Computed values

When TaW2Mo4 (Cm, No. 8) is calculated with PET-OMAD-S (machine-learned potential), the volume is 15.7 Å³ per atom.
When the (11-20) surface of Co2MoSi3 (R3m) (3.8 Å film) is calculated with HSEsol, the computed band gap is 0.00 eV.
We ran PBEsol on the URuGa (10-10) surface (P-62m, No. 189) (11.6 Å film) and found that its mean distance to the nearest neighbour is 2.610 Å, its distance between the film's outermost nuclei is 10.12 Å and its shortest distance between two atoms is 2.517 Å.
When Cu_Nb× in Nb2Co3Cu (R-3m, No. 166) (24-atom cell) is calculated with optB86b-vdW, the density of states within about 0.4 eV of the Fermi level is 1.452 states/eV per atom, the net spin moment of the cell is 0.058 μB and the largest spin moment on one atom is 0.006 μB.